Task: estimate the HSE06 result for the (101̄0) surface plane of Ti₂CSb (#194) (film thickness 8.3 Å).
Answer: calculated band gap Eg 0.0 eV

Task: estimate the HISS+SOC result for a (101̄0) thin film of Sr₆RhSb₂ (thickness t ≈ 8 Å (ordered-cell indices)).
Answer: calculated band gap Eg 0.0 eV

Q: What does mBEEF give for the (010) surface plane of Na₂ZrSe₃ (#12) (film thickness 6.0 Å)?
A: The calculated band gap Eg is 1.1 eV.

Task: estimate the r2SCAN+rVV10 result for a 2D sheet of Hf₄S₇Se (#8) (1-layer).
Answer: calculated band gap Eg 1.4 eV